At the r2SCAN+D3(BJ)-ATM level, neutral V(Cu) (9-fold site) in monoclinic Cu2HfSe3 in P2_1/m (relative to the pure elements, supercell of 24 atoms) shows a defect formation energy of -0.01 eV.
At the LAK level, neutral S(i) in monoclinic LaScNiS3 in P2_1/m (relative to the pure elements, supercell of 24 atoms) (remark: doubtful: it includes the strain energy of another functional's geometry) shows a defect formation energy of 0.66 eV.
According to hybrid DFT (HSE06), neutral Mn(i) in hexagonal FrMnBr3 in P6_3/mmc (relative to the pure elements, supercell of 30 atoms) (remark: not the ground state; doubtful: it includes the strain energy of another functional's geometry) has a defect formation energy of 3.67 eV.
At the rSCAN level, neutral V(Li) in cubic Na2LiRhH6 in Fm-3m (relative to the pure elements, supercell of 40 atoms) (remark: doubtful: it includes the strain energy of another functional's geometry) shows a defect formation energy of 3.48 eV.
According to SevenNet-0 (machine-learned potential), a neutral He interstitial in CaBi2SnO6 in R3 (40-atom cell, from the pure elements) has a defect formation energy of 0.23 eV.
At the hybrid DFT (HSE06) level, neutral V(Al) (site 3 of 3) in monoclinic Ga5Al3As4Sb4 in Cm (relative to the pure elements, supercell of 32 atoms) (remark: doubtful: it includes the strain energy of another functional's geometry) shows a defect formation energy of 3.78 eV.
At the SCAN+rVV10 level, neutral V(Pt) (site 1 of 3) in monoclinic TiPt3SSe7 in Cm (relative to the pure elements, supercell of 24 atoms) (remark: doubtful: it includes the strain energy of another functional's geometry) shows a defect formation energy of 3.52 eV.
According to DFT (PBEsol), a neutral Si vacancy (4-fold site) in EuRhSi3 in I4mm (25-atom cell, from the pure elements) has a defect formation energy of 2.31 eV.
At the DFT (r2SCAN) level, a neutral Zr vacancy (6-fold site) in Zr4AuN3 in P63/mmc (48-atom cell, from the pure elements) shows a defect formation energy of 3.51 eV.
According to vdW-DF-cx, a neutral Al vacancy (next to 6 Al and 6 Hf) in Hf3VAl2C2 in P3m1 (32-atom cell, from the pure elements) (remark: doubtful: it includes the strain energy of another functional's geometry) has a defect formation energy of 3.08 eV.
According to PET-MAD-S 1.6 (machine-learned potential), neutral Se(Hg) (next to 4 S) in monoclinic Hg2Zn2S3Se in Cm (relative to the pure elements, supercell of 32 atoms) has a defect formation energy of 2.03 eV.
At the DFT (r2SCAN) level, neutral V(O) (site 1 of 8) in monoclinic HfZrGe2O8 in Pm (relative to the pure elements, supercell of 24 atoms) shows a defect formation energy of 4.93 eV.
At the DFT (PBEsol) level, neutral Al(Pd) in tetragonal Ti2Pd2Au2InAl in P-4m2 (relative to the pure elements, supercell of 32 atoms) shows a defect formation energy of 1.20 eV.
According to DFT (PBEsol), a neutral Al vacancy (site 2 of 3) in InGa4Al3N8 in Cm (32-atom cell, from the pure elements) has a defect formation energy of 9.24 eV.
At the LAK level, neutral V(Zn) (site 1 of 2) in orthorhombic ordered Mg0.5Zn0.5O in C222 (relative to the pure elements, supercell of 24 atoms) (remark: doubtful: it includes the strain energy of another functional's geometry) shows a defect formation energy of 6.38 eV.
At the DFT (r2SCAN) level, a neutral Ni-on-Ru antisite in Ru2Co3NiAl6 in Pmmm (24-atom cell, from the pure elements) shows a defect formation energy of 0.16 eV.